Calculated properties

Crystal & System & Method & Remark & Result \\
\hline
one S atom on free-standing monolayer 1H-WS2 with two S vacancies, one in each face and as close as they can be & where it lands & r2SCAN+rVV10 & - & harmonic wavenumber of the guest with the sheet held still (highest mode) 382 cm-1; harmonic wavenumber of the guest with the sheet held still (2nd highest mode) 341 cm-1; harmonic wavenumber of the guest with the sheet held still (3rd highest mode) 330 cm-1 \\
one Ar atom on freestanding graphene with an SW defect & at the penetration transition state & r2SCAN+rVV10 & bonds of the sheet break open & harmonic wavenumber of the guest with the sheet held still (highest mode) 516 cm-1; harmonic wavenumber of the guest with the sheet held still (2nd highest mode) 346 cm-1; imaginary wavenumber along the path with the sheet held still 199 cm-1 \\
one chlorine atom on free-standing monolayer hexagonal BN with a four-atom pore made by removing one B and its three neighbours & at the penetration transition state & r2SCAN+rVV10 & bonds of the sheet break open; within the noise & harmonic wavenumber of the guest with the sheet held still (3rd highest mode, negative if imaginary) -53 cm-1 \\
one H atom on free-standing monolayer h-BN, Stone–Wales defected & where it lands from above, the relaxed defect's two sides differing and one being called the upper & r2SCAN+rVV10 & the atom heals the defect & harmonic wavenumber of the guest with the sheet held still (highest mode) 1636 cm-1; harmonic wavenumber of the guest with the sheet held still (2nd highest mode) 1288 cm-1; harmonic wavenumber of the guest with the sheet held still (3rd highest mode) 1018 cm-1 \\
F/1H-WSe2 (one F atom, pristine free-standing monolayer) & at the penetration transition state & r2SCAN+rVV10 & - & harmonic wavenumber of the guest with the sheet held still (highest mode) 335 cm-1; harmonic wavenumber of the guest with the sheet held still (2nd highest mode) 324 cm-1; harmonic wavenumber of the guest with the sheet held still (3rd highest mode, negative if imaginary) -227 cm-1 \\
one CO molecule on free-standing monolayer h-BN with a 16-atom hole (four rings, fused as in pyrene) whose 10 rim atoms each carry one H & the relaxed defect's two sides differ, and one is called the upper, at the transition state for passing through & r2SCAN+rVV10 & - & harmonic wavenumber of the guest with the sheet held still (highest mode) 2183 cm-1 \\
one O atom on free-standing monolayer 1H-WSe2 with one Se vacancy in the upper face & at the transition state for passing through & r2SCAN+rVV10 & the highest hop lies on one face, not in the crossing; within the noise & harmonic wavenumber of the guest with the sheet held still (2nd highest mode) 76 cm-1 \\
one Si atom on free-standing pristine graphene & where it lands & r2SCAN+rVV10 & within the noise & harmonic wavenumber of the guest with the sheet held still (3rd highest mode) 90 cm-1 \\